Computed values

compound & space group & functional & result \\
\hline
C$_{15}$H$_{16}$AlN$_3$O & P$\bar{1}$ & r2SCAN+rVV10 & electron effective mass in a direction tilted 5 degrees from the c axis 1.7 m0; m$_e$* at 12° from the (100) plane normal 11 m0; m$_e$* at 22° from [1$\bar{1}$0] 23 m0 \\
BaSrMgCl$_6$ & P$\bar{3}$1c & r2SCAN+rVV10 & in-plane electron effective mass m*$_{ab}$ 0.42 m0; effective electron mass in the c direction 0.47 m0 \\
SrYAlSe$_4$ & P2$_1$/m & r2SCAN+rVV10 & m$_e$* at 2° from [10$\bar{1}$] 0.41 m0; m$_e$* at 14° from [101] 0.57 m0; electron effective mass along b 0.58 m0 \\
CaYAgTe$_3$ & C2/m & r2SCAN+rVV10 & effective electron mass in the c direction 0.25 m0; electron effective mass along b 0.30 m0; effective mass of electrons normal to the (100) plane 1.1 m0 \\
Ni$_2$CrV$_3$(PO$_4$)$_6$ & P1 & r2SCAN+U & electron effective mass in a direction tilted 12 degrees from the c axis 14 m0; m$_e$* at 11° from the (100) plane normal 24 m0; conduction-band effective mass 15° off the ac-plane normal 33 m0 \\
RaPb$_4$Se$_5$ & Immm & r2SCAN+rVV10 & electron effective mass along a 0.23 m0; electron effective mass along b 0.37 m0; effective electron mass in the c direction 1.9 m0 \\
Li2NpGeSe4 & P2/m & r²SCAN & electron effective mass along b 3.1 m0; electron effective mass along [10$\bar{1}$] 15 m0; electron effective mass along [101] 43 m0 \\
PON$_9$ & P2$_1$/c & r2SCAN+rVV10 & electron effective mass m$_e$* at 2° from a 2.3 m0; electron effective mass along b 9.1 m0; effective electron mass at 2° to the ab-plane normal 11 m0 \\
YCrSeO$_6$ & P$\bar{3}$1c & r2SCAN+U & in-plane electron effective mass m*$_{ab}$ 2.2 m0; effective electron mass in the c direction 1.4 m0 \\
CdBr & C2/m & r2SCAN+rVV10 & electron effective mass m$_e$* at 11° from a 0.42 m0; electron effective mass along b 0.53 m0; effective electron mass at 11° to the ab-plane normal 0.83 m0 \\
PbNpBr$_6$ & C2/m & r2SCAN+rVV10 & electron effective mass along [10$\bar{1}$] 0.68 m0; electron effective mass along [101] 5.0 m0 \\
Li$_2$MnUCl$_8$ & P2/m & r2SCAN+U+rVV10 & electron effective mass along b 6.9 m0 \\